Calculated properties

The (100) surface of Ti₃CN₂ (P2₁/m, monoclinic) (5.2-Å-thick slab) was studied in PBE, where its surface energy equals 2.90 J/m².

The (100) surface of Cu3Ti-type Cu₃Sn (6.3-Å-thick slab) was studied in LDA, where its surface energy equals 1.21 J/m².

The (010) surface of NbVO5 (Cm) (9.2 Å film) was studied in r2SCAN+D3(BJ)-ATM, where its surface energy equals 0.81 J/m².

The (010) surface of PtNiGe₂ (P2₁/m, monoclinic) (3.6-Å-thick slab) was studied in LDA (remark: doubtful: it includes the strain energy of another functional's geometry), where its surface energy equals 1.50 J/m².

The (100) surface of Zn₂NCl (Pna2₁, orthorhombic) (9.1-Å-thick slab) was studied in PBE (remark: doubtful: it includes the strain energy of another functional's geometry), where its surface energy equals 0.74 J/m².

The (001) surface of rock-salt SnTe (Fm-3m) (9.4 Å film) was studied in PET-OMat-S (machine-learned potential), where its surface energy equals 0.17 J/m².

Within optB86b-vdW, the (112̄0) surface of Sn₂SSe (R3̄m, rhombohedral) (4.1-Å-thick slab) (remark: doubtful: it includes the strain energy of another functional's geometry) is found to have a surface energy of 0.31 J/m².

Within r2SCAN, the (100) surface of yttrium tetraboride (YB₄) (P4/mbm, tetragonal) (14.0-Å-thick slab) (remark: doubtful: it includes the strain energy of another functional's geometry) is found to have a surface energy of 2.66 J/m².

Within r2SCAN, the (001) surface of rocksalt niobium monocarbide (Fm3̄m, cubic) (11.2-Å-thick slab) (remark: doubtful: it includes the strain energy of another functional's geometry) is found to have a surface energy of 1.55 J/m². Measurements on NbC (Fm-3m) find a mean surface energy of 2.35 J/m².

The (110) surface of half-Heusler LuNiSb (F4̄3m, cubic) (6.6-Å-thick slab) was studied in optB88-vdW (remark: doubtful: it includes the strain energy of another functional's geometry), where its surface energy equals 1.43 J/m².

The (100) surface of marcasite-type ruthenium diphosphide (10.2-Å-thick slab) was studied in CHGNet 0.3.0 (machine-learned potential), where its surface energy equals 1.08 J/m².

Within PBEsol, the (100) surface of Ge2Si5C (I-4) (10.5 Å film) (remark: doubtful: it includes the strain energy of another functional's geometry) is found to have a surface energy of 1.46 J/m².

Within PBE, the (100) surface of tetragonal tungsten disilicide (I4/mmm, tetragonal) (9.7-Å-thick slab) is found to have a surface energy of 2.67 J/m².

Within revPBE+D3(BJ), the (010) surface of BaPI (Cc, monoclinic) (5.1-Å-thick slab) (remark: doubtful: it includes the strain energy of another functional's geometry) is found to have a surface energy of 0.19 J/m².

Within WC, the (001) surface of rutile titanium dioxide (5.9-Å-thick slab) (remark: doubtful: it includes the strain energy of another functional's geometry) is found to have a surface energy of 1.12 J/m². When TiO2 (rutile, P42/mnm) is measured, the mean surface energy is 2.2 J/m² (calorimetry).

Within WC, the (100) surface of NbW (Cmmm) (6.4 Å film) is found to have a surface energy of 3.87 J/m².

Within PW91, the (11-20) surface of Ni2Ge (P63/mmc) (6.0 Å film) (remark: doubtful: it includes the strain energy of another functional's geometry) is found to have a surface energy of 1.32 J/m².

The (110) surface of bcc vanadium (12.7-Å-thick slab) was studied in EAM (force field), where its surface energy equals 2.12 J/m². Experiment gives V (bcc, Im-3m) a mean surface energy of 2.5 J/m².

Within LDA, the (110) surface of lithium arsenide (Li₃As) (Fm3̄m, cubic) (15.2-Å-thick slab) (remark: doubtful: it includes the strain energy of another functional's geometry) is found to have a surface energy of 0.78 J/m².

The (100) surface of AgO₄I (I4̄2m, tetragonal) (7.8-Å-thick slab) was studied in RPBE (remark: doubtful: it includes the strain energy of another functional's geometry), where its surface energy equals -0.14 J/m².

The (100) surface of PbGeSSe (Pmn2₁, orthorhombic) (8.0-Å-thick slab) was studied in revPBE (remark: doubtful: it includes the strain energy of another functional's geometry), where its surface energy equals 0.08 J/m².

The (100) surface of CoPdGeSi (P21) (14.1 Å film) was studied in PBEsol, where its surface energy equals 1.04 J/m².

The (11-20) surface of CdSnSb2 (P3m1) (6.9 Å film) was studied in PET-OMat-S (machine-learned potential), where its surface energy equals 0.28 J/m².

The (100) surface of CrTaO4 (Pmn21) (9.1 Å film) was studied in MACE-MPA-0 (machine-learned potential), where its surface energy equals 1.22 J/m².

Within PBEsol, the (110) surface of zincblende cadmium oxide (7.2-Å-thick slab) is found to have a surface energy of 0.81 J/m². Measurements on CdO (Fm-3m) find a mean surface energy of 0.5 J/m² (rough surface enthalpy from heat of dissolution of powder, heat of solution calorimetry).

The (112̄0) surface of In₂AsSb (P3m1, trigonal) (8.9-Å-thick slab) was studied in PET-OMAD-S (machine-learned potential), where its surface energy equals 0.38 J/m².

The (001) surface of HfTiSi4 (C2/m) (21.7 Å film) was studied in PBE, where its surface energy equals 1.48 J/m².

Within MACE-MPA-0 (machine-learned potential), the (10-10) surface of WMo2 (P-3m1) (7.6 Å film) is found to have a surface energy of 3.12 J/m².

The (010) surface of HfTiC (Cmmm, orthorhombic) (15.3-Å-thick slab) was studied in r2SCAN, where its surface energy equals 2.69 J/m².

The (100) surface of MnP-type nickel germanide (10.8-Å-thick slab) was studied in r2SCAN (remark: doubtful: it includes the strain energy of another functional's geometry), where its surface energy equals 1.98 J/m².

Within PET-OMat-S (machine-learned potential), the (100) surface of NbReSi₄ (C2/m, monoclinic) (11.9-Å-thick slab) is found to have a surface energy of 1.81 J/m².

Within PET-OMAD-S (machine-learned potential), the (110) surface of Sc₂GaN₃ (I4/mmm, tetragonal) (4.4-Å-thick slab) is found to have a surface energy of 1.09 J/m².